First-principles data

With PBE, we obtain for Sb2S2Te (I41md) (on the lattice of Ga2S2Te) a D(E) averaged from about 0.2 eV below to about 0.2 eV above E_F of 0.623 states/eV per atom.
With r2SCAN, we obtain for Hg₂Zn₂S₃Se (P3m1) a volume per atom of 23.6 Å3/atom.
Calculations on BaCaNb₂O₆ (P4/mmm) (shear strain of +1.8% between the [001] and [110] directions) with MACE-MPA-0 (machine-learned potential) yield a strain-induced change in total energy of 0.535 meV per atom and a shear stress τ of 0.696 GPa.
Calculations on Fe₃Co₄Ni₂Ga₃ (P3̄m1) with PET-OMat-S (machine-learned potential) yield a G_VRH of 45.07 GPa, a Hill-averaged Young's modulus of 124.6 GPa, an elastic stiffness c11 of 298.9 GPa, an elastic stiffness c12 of 132.6 GPa, an elastic stiffness c13 of 96.05 GPa and an elastic stiffness c33 of 335.6 GPa.
With MACE-MPA-0 (machine-learned potential), we obtain for Hf₃TiC₄ (Cmmm) a bulk elastic modulus of 267 GPa.
Calculations on PbSn₃O₈ (Cmmm) with HSE06 yield a calculated band-gap energy of 1.84 eV.
Calculations on W₂IrCu (Pmm2) with PBE yield a bulk elastic modulus of 283 GPa.
With PET-OMat-S (machine-learned potential), we obtain for K₂TaNbO₆ (P4/mmm) (biaxially strained by +2% in the (001) plane, cell otherwise fixed) a strain-induced change in total energy of 14.10 meV per atom and a mean in-plane stress (negative in compression) of 8.121 GPa.
With PBEsol, we obtain for CuAsO₂ (P4mm) a volume per atom of 11.8 Å3/atom.
Calculations on Cs₂Pb₂Cl₃Br₃ (Pmmm) with PBEsol yield a lowest zone-center optical phonon frequency (negative if imaginary) of -30.33 cm⁻¹.
With PBEsol, we obtain for Al₆P₅N (P31m) (biaxially strained by +2.4% in the (0001) plane, cell otherwise fixed) (remark: without LO-TO splitting) a highest phonon wavenumber at q = 0 (without LO–TO splitting) of 571 cm⁻¹.
With PET-OMat-S (machine-learned potential), we obtain for TaNbC (Pm) a G_VRH of 100.4 GPa and a Hill-averaged Young's modulus of 261.4 GPa.
With PBEsol, we obtain for RuO₂ (P4₂/mnm) (under biaxial strain of +1.2% in the (001) plane) a D(E) averaged from about 0.2 eV below to about 0.2 eV above E_F of 0.611 states/eV per atom, a strain-induced change in total energy of 3.678 meV per atom and a mean in-plane stress (negative in compression) of 4.812 GPa.
Calculations on Ga₂AlAs₃ (P3m1) with LDA (VWN) yield an average electron effective mass of 0.04 m₀.
Calculations on Ga₂PSb (Cm) (in the In₂PSb lattice) with r2SCAN yield a D(E) averaged from about 0.2 eV below to about 0.2 eV above E_F of 0.333 states/eV per atom.
With PBEsol, we obtain for NiHfO₃ (R3̄) (remark: doubtful: it includes the strain energy of another functional's geometry) a formation energy per atom of -2.23 eV per atom.